Computed values

In5Ga2Te5Se2 [P1], neutral missing Se atom (VSe) (next to 6 In), 42-atom cell / LDA / density of states within about 0.4 eV of the Fermi level: 0.377 states/eV per atom
TiHf5C5N [P2/m], neutral C interstitial, 24-atom cell / r2SCAN+SOC / density of states within about 0.4 eV of the Fermi level: 0.170 states/eV per atom
TiVMo6 [P4/mmm] / LDA (VWN) / density of states within about 0.4 eV of the Fermi level: 0.659 states/eV per atom
LaRhNiSnAs [P4/nmm] / HSE06 / density of states within about 0.4 eV of the Fermi level: 0.436 states/eV per atom